Calculated properties

When Be₃AlPBi₂ [P6̄m2, #187] (at p = 8 GPa) is calculated with PBE, the density of electronic states g(E) within roughly 0.2 eV on either side of the Fermi level is 0.224 states/eV per atom.

When Ni7Au [Fm-3m] (on the lattice of CuNi7) is calculated with r2SCAN, the density of electronic states g(E) within roughly 0.2 eV on either side of the Fermi level is 1.277 states/eV per atom, the spin polarization ratio near the Fermi energy is -80.36 %, the Hill shear modulus is 112.8 GPa, the Hill Young's modulus E_H is 300.6 GPa, the elastic stiffness c11 is 394.6 GPa and the elastic stiffness c12 is 252.2 GPa.

When bcc In (under uniaxial strain of +1% in the [111] direction) is calculated with revPBE+SOC, the density of electronic states g(E) within roughly 0.2 eV on either side of the Fermi level is 0.469 states/eV per atom and the average Fermi velocity is 14.39 10⁵ m/s.

We ran r2SCAN on Hf₂P [P6̄2m, #189] and found that its density of electronic states g(E) within roughly 0.2 eV on either side of the Fermi level is 0.603 states/eV per atom.

When LaBi3 [Pm-3m] is calculated with PBEsol, the density of electronic states g(E) within roughly 0.2 eV on either side of the Fermi level is 0.561 states/eV per atom.

When BaPd₂CS [P4mm, #99] is calculated with PBEsol, the density of electronic states g(E) within roughly 0.2 eV on either side of the Fermi level is 0.334 states/eV per atom.

When Ge₃C [P3m1, #156] (+3% [11̄00]/[0001] shear strain) is calculated with GFN1-xTB (tight binding), the density of electronic states g(E) within roughly 0.2 eV on either side of the Fermi level is 0.113 states/eV per atom, the strain energy E_s is 1.919 meV/atom and the shear stress component is 1.099 GPa.

When Pt₂Si [Fm3̄m, #225] is calculated with PBEsol, the density of electronic states g(E) within roughly 0.2 eV on either side of the Fermi level is 0.551 states/eV per atom and the average Fermi velocity is 5.060 10⁵ m/s.

We ran WC on ordered Sn₀.₂Ge₀.₄Si₀.₄ [R3m, #160] (biaxially strained by -1.2% in the (0001) plane) and found that its density of electronic states g(E) within roughly 0.2 eV on either side of the Fermi level is 0.178 states/eV per atom.

We ran PBE on ZrBrCl [P4/nmm, #129] (in the unit cell of TiBrCl) and found that its density of electronic states g(E) within roughly 0.2 eV on either side of the Fermi level is 1.566 states/eV per atom.

We ran PBEsol on CuIn [R3̄m, #166] (at p = 15 GPa) and found that its density of electronic states g(E) within roughly 0.2 eV on either side of the Fermi level is 0.331 states/eV per atom and its average Fermi velocity is 11.60 10⁵ m/s.

We ran LDA on LuNbSe4 [P-6m2] and found that its density of electronic states g(E) within roughly 0.2 eV on either side of the Fermi level is 1.042 states/eV per atom.

When Co₃Sn₃Si [Cm, #8] is calculated with LAK, the density of electronic states g(E) within roughly 0.2 eV on either side of the Fermi level is 0.492 states/eV per atom.

We ran PBEsol on AsTaSe₄ [Cmmm, #65] and found that its density of electronic states g(E) within roughly 0.2 eV on either side of the Fermi level is 0.264 states/eV per atom.

We ran PBEsol on dhcp Co and found that its density of electronic states g(E) within roughly 0.2 eV on either side of the Fermi level is 0.894 states/eV per atom, its average Fermi velocity is 3.321 10⁵ m/s, its spin polarization ratio near the Fermi energy is -63.58 % and its highest spin moment of any atom is 1.659 μ_B. In experiments on Co (phase not stated), the ordered moment is 1.71 μB (for Co, spin moment, 3d plus 4s, neutron diffraction).

When MnFePtNi [P4mm, #99] is calculated with LDA (remark: doubtful: it relaxed to a cell whose proportions differ from the given one's by over 8%), the density of electronic states g(E) within roughly 0.2 eV on either side of the Fermi level is 1.314 states/eV per atom, the average Fermi velocity is 2.177 10⁵ m/s, the spin polarization ratio near the Fermi energy is 21.75 % and the highest spin moment of any atom is 2.463 μ_B.

When WNbC [R3m] is calculated with optB88-vdW, the density of electronic states g(E) within roughly 0.2 eV on either side of the Fermi level is 0.614 states/eV per atom and the average Fermi velocity is 4.911 10⁵ m/s.

We ran revPBE on WC-type ZrTe (+1.5% (0001) biaxial strain, out-of-plane dimension fixed) (remark: doubtful) and found that its density of electronic states g(E) within roughly 0.2 eV on either side of the Fermi level is 0.180 states/eV per atom.

When PdSb [F4̄3m, #216] is calculated with PBE, the density of electronic states g(E) within roughly 0.2 eV on either side of the Fermi level is 0.737 states/eV per atom.

When Mg4VN4 [P-43m] (+2.4% biaxial strain in the (110) plane, other dimensions held) is calculated with PBEsol, the density of electronic states g(E) within roughly 0.2 eV on either side of the Fermi level is 0.344 states/eV per atom, the spin polarization ratio near the Fermi energy is 99.75 %, the highest spin moment of any atom is 1.012 μ_B, the strain energy E_s is 12.80 meV/atom and the average in-plane normal stress (+ tensile, − compressive) is 6.833 GPa.

We ran optB88-vdW on HfSiTe [P4/nmm, #129] and found that its density of electronic states g(E) within roughly 0.2 eV on either side of the Fermi level is 0.227 states/eV per atom.

We ran r2SCAN on Cd₃SnTe₄ [P4/mmm, #123] and found that its density of electronic states g(E) within roughly 0.2 eV on either side of the Fermi level is 0.220 states/eV per atom.

We ran PBE on Sr₂CuTlO₅ [P4/mmm, #123] (in the unit cell of Ba₂CuTlO₅) (remark: doubtful) and found that its density of electronic states g(E) within roughly 0.2 eV on either side of the Fermi level is 0.501 states/eV per atom.

We ran PBE on BaCrSb₂ [I4/mmm, #139] (under uniaxial strain of -2.25% in the [001] direction) and found that its density of electronic states g(E) within roughly 0.2 eV on either side of the Fermi level is 0.752 states/eV per atom and its highest spin moment of any atom is 3.853 μ_B.

We ran PBEsol on FeNi2 [I4/mmm] and found that its density of electronic states g(E) within roughly 0.2 eV on either side of the Fermi level is 0.832 states/eV per atom, its average Fermi velocity is 3.557 10⁵ m/s, its spin polarization ratio near the Fermi energy is -52.71 %, its highest spin moment of any atom is 2.543 μ_B, its Drude plasma energy ħω_p averaged over directions is 6.161 eV and its in-plane Drude plasma frequency is 6.519 eV.

We ran LDA on CoNi₃GeSi₃ [Pm, #6] (biaxially strained by +1% in the (010) plane) and found that its density of electronic states g(E) within roughly 0.2 eV on either side of the Fermi level is 0.285 states/eV per atom, its strain energy E_s is 0.814 meV/atom and its average in-plane normal stress (+ tensile, − compressive) is 1.071 GPa.

When TaWN₂ [Pmm2, #25] (biaxially strained by +2% in the (010) plane) is calculated with AM05, the density of electronic states g(E) within roughly 0.2 eV on either side of the Fermi level is 0.425 states/eV per atom and the average Fermi velocity is 4.860 10⁵ m/s.

When MoNbSe₄ [P6̄m2, #187] is calculated with LDA (VWN), the density of electronic states g(E) within roughly 0.2 eV on either side of the Fermi level is 0.473 states/eV per atom.

When SnReS₂Se₂ [P3m1, #156] is calculated with PBE+D3(BJ), the density of electronic states g(E) within roughly 0.2 eV on either side of the Fermi level is 0.469 states/eV per atom.

We ran LDA on Zr2NbN3 [P-3m1] (-1% biaxial strain in the (0001) plane) and found that its density of electronic states g(E) within roughly 0.2 eV on either side of the Fermi level is 0.372 states/eV per atom.

We ran PBEsol on rock-salt ScS [Fm-3m] (-1.5% biaxial strain in the (110) plane) and found that its density of electronic states g(E) within roughly 0.2 eV on either side of the Fermi level is 0.491 states/eV per atom, its average Fermi velocity is 7.552 10⁵ m/s, its strain energy E_s is 4.817 meV/atom and its average in-plane normal stress (+ tensile, − compressive) is -3.101 GPa.

We ran SCAN on AgTe₃ [Im3̄m, #229] (remark: doubtful) and found that its density of electronic states g(E) within roughly 0.2 eV on either side of the Fermi level is 0.383 states/eV per atom and its average Fermi velocity is 8.702 10⁵ m/s.